First-principles data

reaction Rh(EtCp)(cod)* → Rh(cyclo[C(CHCH3)CHCHCHCH])(cod)* + H* on Rh(111) precovered with 5.7 CO per nm², 1.57 nm² cell, cod: 1,5-cyclooctadiene by harmonic transition-state theory on rev-vdW-DF2 (remark: this method missed its lab check on clean surfaces' barriers; any barrier to entering the layer is left out; may be too fast, as any rise to the separated fragments isn't counted) => log10 of the reaction probability per collision from the gas (300 °C, if the layer doesn't block it) 0.0
bond-breaking step HCHO* → CH2* + O* on iodine-precovered molybdenum (110), 6.2 I nm⁻², in-plane cell area 1.12 nm² by harmonic transition-state theory on rev-vdW-DF2 (remark: this method missed its lab check on clean surfaces' barriers; any barrier to entering the layer is left out) => log10 of the reaction probability per collision from the gas (300 °C, if the layer doesn't block it) 0.0
dissociation of adsorbed SiH(CH3)3 into adsorbed SiH(CH3)2 and adsorbed CH3 on Ru(0001) bearing 2.5 acetylacetonate ligands per nm², 1.59 nm² cell, acac: acetylacetonate by harmonic transition-state theory on rev-vdW-DF2 (remark: this method missed its lab check on clean surfaces' barriers; the saddle has no imaginary mode on a rigid slab; any barrier to entering the layer is left out; DFT didn't follow the whole path; an earlier saddle may be higher; may be too fast, as any rise to the separated fragments isn't counted) => log10 of the reaction probability per collision from the gas (300 °C, if the layer doesn't block it) -8.5
the reaction SiHCl3* → SiCl3* + H* on Si-terminated IrSi(011) (axes b < a < c) precovered with 19.1 Ir per nm², 1.57 nm² cell by harmonic transition-state theory on RPBE//rev-vdW-DF2 (remark: may be too fast, as any rise to the separated fragments isn't counted; further bonds break past the saddle) => log10 of the reaction probability per collision from the gas (300 °C) -8.3
reaction Ni(iPr-amd)2* → Ni(iPr-amd)* + iPr-amd* on Al/Ni-terminated NiAl(110) precovered with 1.8 CH3CH(CH2)CH3 per nm², 1.64 nm² cell, iPr-amd: N,N'-diisopropylacetamidinate by harmonic transition-state theory on RPBE//rev-vdW-DF2 (remark: the barrier may be far too high, as the path may not begin at the reactant's lowest pose; the surface itself rearranges; the layer rearranges into a higher form than its reference, and a lower one may exist; any barrier to entering the layer is left out; may be too fast, as any rise to the separated fragments isn't counted) => log10 of the reaction probability per collision from the gas (300 °C, if the layer doesn't block it) -44.3
reaction HCOOH* → HCO* + OH* on Ir(111) precovered with 2.5 Me-amd per nm², 1.61 nm² cell, Me-amd: N,N'-dimethylacetamidinate by harmonic transition-state theory on r2SCAN+rVV10//rev-vdW-DF2 (remark: the same calculation in rev-vdW-DF2 missed its lab check on clean surfaces' barriers; any barrier to entering the layer is left out) => log10 of the reaction probability per collision from the gas (300 °C, if the layer doesn't block it) 0.0
decomposition of MoOCl4* to MoCl4* + O* over silicon-terminated Mo3Si(110) with preadsorbed hydrogen (14.8 atoms/nm²), in-plane cell area 1.35 nm² by harmonic transition-state theory on optB88-vdW//rev-vdW-DF2 (remark: the same calculation in rev-vdW-DF2 missed its lab check on clean surfaces' barriers; the saddle has no imaginary mode on a rigid slab; the layer rearranges into a higher form than its reference, and a lower one may exist; any barrier to entering the layer is left out; the saddle is mainly another motion than the bond's breaking; may be too fast, as any rise to the separated fragments isn't counted) => log10 of the reaction probability per collision from the gas (300 °C, if the layer doesn't block it) 0.0
reaction Pt(CH3)2(CO)2* → Pt(CH3)2(CO)* + CO* on Si-terminated PtSi(011) (axes b < a < c) precovered with 5.7 Cl per nm², in-plane cell area 1.58 nm² by harmonic transition-state theory on rev-vdW-DF2 (remark: this method missed its lab check on clean surfaces' barriers; may be too fast, as any rise to the separated fragments isn't counted) => log10 of the reaction probability per collision from the gas (300 °C, if the layer doesn't block it) -11.4
dmap elimination, SiI3OCH(CH2N(CH3)2)(CH3)* → dmap* + SiI3*, on Ni/Si-terminated NiSi(010) (b < a < c axis convention), dmap: 1-dimethylamino-2-propoxide by harmonic transition-state theory on r2SCAN+rVV10//rev-vdW-DF2 (remark: the same calculation in rev-vdW-DF2 missed its lab check on barriers; the path may rise further; it probably has a faster way to split; only an estimate, as no saddle converged) => log10 of the reaction probability per collision from the gas (300 °C) 0.0
SiH3CH3* → SiH2CH3* + H* on NiSi2(111), Si-terminated, 7.8 CO nm⁻² precoverage, in-plane cell area 1.15 nm² by harmonic transition-state theory on optB88-vdW//rev-vdW-DF2 (remark: the same calculation in rev-vdW-DF2 missed its lab check on clean surfaces' barriers; the layer has a lower arrangement that the search missed; the surface itself rearranges; the layer is metastable) => log10 of the reaction probability per collision from the gas (300 °C, if the layer doesn't block it) -3.9
CoH(PF3)4* → Co(PF3)4* + H* on Co-precovered Co/Si-terminated CoSi(100) (20.5 Co/nm²), in-plane cell area 1.56 nm² by harmonic transition-state theory on rev-vdW-DF2 (remark: this method missed its lab check on clean surfaces' barriers; may be too fast, as any rise to the separated fragments isn't counted) => log10 of the reaction probability per collision from the gas (300 °C) -0.7
reaction Sc(Me-amd)Cp2* → Sc(Me-amd)(Cp)* + (Cp)* on Al/Sc-terminated Al3Sc(111) precovered with 15.3 Al per nm², 2.03 nm² cell, Me-amd: N,N'-dimethylacetamidinate by harmonic transition-state theory on RPBE//rev-vdW-DF2 (remark: the surface itself rearranges; the layer rearranges into a higher form than its reference, and a lower one may exist; the path may rise further; only an estimate, as no saddle converged; may be too fast, as any rise to the separated fragments isn't counted) => log10 of the reaction probability per collision from the gas (300 °C) -23.1